First-principles data

When ordered Hf0.5Zr0.5SiC2 (space group Cm, #8) is calculated with AM05, the theoretical band gap is 0.5 eV.
When PbCl2-type BaI2 (001) (10.8 Å thick film) is calculated with rSCAN, the electron affinity is 2.5 eV.
We ran DFT (PBE) on the (11-20) surface of W2MoN3 (space group P-6m2) (8.5 Å film) (remark: doubtful: it includes the strain energy of another functional's geometry) and found that its surface energy is 1.9 J/m2.
We ran rev-vdW-DF2 on a neutral vacancy on the Cr sublattice (site 1 of 2) in CrCl3 (chromium chloride) (space group P3212, #153) (simulation box of 24 atoms) and found that its net spin moment of the cell is 12 μB and its largest spin moment on one atom is 2.819 μB.